Relaxed structures from a DFT study of the aqueous cleavage of the Ge-Si bond of Ge(SiH3)(OH)2-SiH3 (a cluster model of SiGe) by HF; 1 further explicit water

They can include metastable forms and fragments. Learned potentials proposed many of the starting structures.

The reactants' complex (1 F, 1 Ge, 11 H, 3 O and 2 Si atoms, singlet), relaxed in B3LYP-D4 in a continuum of water:
18
pbc="F F F"
O -1.826 0.117 0.256
Ge -0.176 0.706 -0.234
O 0.922 0.336 1.205
Si -0.448 3.083 -0.472
Si 0.762 -0.691 -1.952
F -1.574 -2.618 0.925
O 0.611 -2.232 1.892
H -1.835 -0.849 0.417
H 0.757 0.913 1.968
H -0.917 3.644 0.818
H 0.857 3.682 -0.845
H -1.447 3.343 -1.537
H 2.117 -0.194 -2.296
H 0.844 -2.085 -1.45
H -0.114 -0.633 -3.148
H -0.643 -2.493 1.325
H 0.808 -1.276 1.676
H 1.302 -2.752 1.452

The products' complex (1 F, 1 Ge, 11 H, 3 O and 2 Si atoms, singlet), relaxed in B3LYP-D4 in a continuum of water:
18
pbc="F F F"
O -0.28 -1.72 0.319
Ge -1.62 -0.562 0.238
O -2.209 -0.632 1.925
Si -1.297 1.573 -0.808
Si 2.19 0.482 1.397
F -2.899 -1.437 -0.681
O 1.293 -1.552 -1.904
H 1.578 -0.626 -1.966
H -2.885 0.039 2.111
H -2.641 2.112 -1.113
H -0.509 1.338 -2.038
H -0.571 2.432 0.152
H 2.718 -0.892 1.568
H 0.947 0.65 2.188
H 1.898 0.733 -0.036
H 3.203 1.461 1.865
H 0.797 -1.71 -2.723
H 0.287 -1.69 -0.494
